DFT results

| formula | symmetry | system | theory | result |
|---|---|---|---|---|
| Tl₂Pb₂OsO₆ | C2/m | 189Os Mössbauer parameters | r²SCAN | Os isomer shift relative to a ¹⁸⁹Ir source -0.65 mm/s |
| Sc₆OsZn₅ | Cmmm | 189Os Mössbauer parameters | r²SCAN | Os isomer shift relative to a ¹⁸⁹Ir source -1.52 mm/s |
| LiOsO3 | R-3c | 189Os Mössbauer spectrum | r²SCAN | Os isomer shift relative to a ¹⁸⁹Ir source 0.03 mm/s |
| Bi₃OsO₇ | P2₁ | 189Os Mössbauer parameters | r²SCAN | Os isomer shift relative to a ¹⁸⁹Ir source 0.18 mm/s |
| Na₂SrOsO₆ | P2₁/c | 189Os Mössbauer parameters | r²SCAN | Os isomer shift relative to a ¹⁸⁹Ir source -2.84 mm/s |
| Er₃Os | Pnma | 189Os Mössbauer parameters | r²SCAN | Os isomer shift relative to a ¹⁸⁹Ir source -2.32 mm/s |
| C4H12FNO4Os | Aem2 | 189Os Mössbauer spectrum | r2SCAN+rVV10 | Os isomer shift relative to a ¹⁸⁹Ir source -3.40 mm/s |
| Tl₂OsBr₂Cl₄ | C2/m | 189Os Mössbauer parameters | r2SCAN+rVV10 | Os isomer shift relative to a ¹⁸⁹Ir source 0.95 mm/s |
| OsSb₂ | Pnnm | 189Os Mössbauer parameters | r²SCAN | Os isomer shift relative to a ¹⁸⁹Ir source 1.05 mm/s |
| KBaOsO₄ | I4mm | 189Os Mössbauer parameters | r²SCAN | Os isomer shift relative to a ¹⁸⁹Ir source 0.27 mm/s |
| LiBa2OsO6 | Fm-3m | 189Os Mössbauer spectrum | r²SCAN | Os isomer shift relative to a ¹⁸⁹Ir source -1.86 mm/s; quadrupolar coupling constant at the Os nucleus 0.00 mm/s |
| V₂Os₂Al | I4/mmm | 189Os Mössbauer parameters | r²SCAN | Os isomer shift relative to a ¹⁸⁹Ir source -0.54 mm/s |